{"formula": "yttrium and hydrogen co-doped monoclinic HfO2 (P21/c) with cation-site and anion-site dopant fractions of 3.12% and 1.56% respectively", "case": "zero stress, one Hf31YO63H special quasirandom structure (SQS)", "xc": "r2SCAN+rVV10", "remark": "not checked against measurements", "Hill bulk modulus [GPa]": 194, "Hill shear modulus [GPa]": 102}
{"formula": "amorphous InGaZnO4 with 6.9 OH groups/nm²", "case": "Ga atom (in C2H7GaNO; bonded to O and N, and to 2 O of the surface) of the adsorbed product of the step O-Ga(NMe2)2* + H2O → O-Ga(NMe2)(OH)* + HNMe2 (earlier: Ga(NMe2)3 monomer binds at O-H and loses NMe2 as HNMe2), at a coverage of 0.86/nm²", "xc": "PBEsol ΔSCF on r2SCAN+rVV10 geometries", "remark": "its lab check passed, but had no case like this; one small patch, and a learned potential made the glass; the surface is metastable, as it has a lower form; the product may have lower forms", "core-level Ga 2p3/2 binding-energy shift (relative to the substrate's own line) [eV]": 0.71}
{"formula": "RuF3 adsorbate on the Al/Ru-terminated RuAl(110) facet", "xc": "rev-vdW-DF2", "remark": "this method missed its lab check", "adsorption energy (negative if bound) [eV]": -5.39, "formation energy (against Ru(s), HF(g) and H2(g)) [eV]": -0.95}
{"formula": "pristine aluminum (111) substrate", "case": "O atom (bonded to 3 Al of the surface; one of 2 alike) of the adsorbed product of the step O2 → O* + O* (O2 dissociates at its O-O bond), at a coverage of 0.91/nm²", "xc": "PBEsol ΔSCF on r2SCAN+rVV10 geometries", "remark": "not checked against measurements; the product may have lower forms", "core-level O 1s binding-energy shift (relative to O bonded to 2 H in gaseous H2O, after adding the adsorbate-free surface's work function) [eV]": -4.68}